Computed values

r²SCAN+rVV10 run on CuLa3GeSe7 in P6_3 finished: bulk modulus = 58 GPa
r2SCAN run on Ti4LaN6 in Cmcm finished: bulk modulus = 229 GPa